Computed values

| formula | symmetry | theory | volume [Å³/atom] |
|---|---|---|---|
| LiMgCdAlTe4 | I-4 | HSE06+D3 | 30.1 |
| IrFeSc4CsTe2 | P4/mmm | DFT (r2SCAN) | 27.0 |
| Ba20O21 | I4/m | DFT (r2SCAN) | 21.0 |
| Hf2Te | C2/m | r2SCAN+rVV10 | 23.1 |